crystal	symmetry	system	method	remark	result
tetragonal FeGa3Rh2	P4/mmm	constrained to the FeRh2Al3 lattice	optB86b-vdW	-	DOS near EF (about ±0.2 eV) 0.416 states/eV per atom
tetragonal BaCuFeLuO5	P4mm	uniaxial strain ε = +0.75% along [110]	MS-PBEl	not the ground state	DOS near EF (about ±0.2 eV) 0.127 states/eV per atom; spin polarization near the Fermi level 15.23 %; highest spin moment of any atom 3.960 μ_B
tetragonal Al5Cu2Ni2Rh	P4mm	+1% biaxial strain parallel to (001), zero out-of-plane strain	r2SCAN	-	DOS near EF (about ±0.2 eV) 0.347 states/eV per atom; energy difference ΔE with respect to the unstrained lattice 2.718 meV per atom; average in-plane stress (tensile positive) 3.357 GPa
Ti2Al2C3	C2/m	+6.75% shear strain between [001] and [010]	optB88-vdW	-	DOS near EF (about ±0.2 eV) 0.371 states/eV per atom
A15 GeV3	-	uniaxial strain ε = +0.5% along [110]	vdW-DF3-opt1	-	DOS near EF (about ±0.2 eV) 1.560 states/eV per atom; energy difference ΔE with respect to the unstrained lattice -0.110 meV per atom; uniaxial tensile stress (negative in compression) 0.243 GPa
Sc2PdAuGa4	Amm2	-	WC	-	DOS near EF (about ±0.2 eV) 0.271 states/eV per atom
rhombohedral CuPd	R-3m	at 9 gigapascals	PBEsol	-	DOS near EF (about ±0.2 eV) 0.450 states/eV per atom; average electron speed at the Fermi level 6.640 10⁵ m/s
tetragonal Se5TeTl4	I4/m	at 1.5 gigapascals	PBEsol	-	DOS near EF (about ±0.2 eV) 0.528 states/eV per atom
tetragonal HfNi4S4	I-42m	-	BLYP	-	DOS near EF (about ±0.2 eV) 0.858 states/eV per atom
monoclinic Ba2CaS6Ta	C2/m	-	WC	-	DOS near EF (about ±0.2 eV) 0.820 states/eV per atom
orthorhombic BaCu2Si	Pmmn	-	WC	-	DOS near EF (about ±0.2 eV) 0.368 states/eV per atom
tetragonal AgAl3Hg4	P4/mmm	-	r2SCAN+SOC	-	DOS near EF (about ±0.2 eV) 0.356 states/eV per atom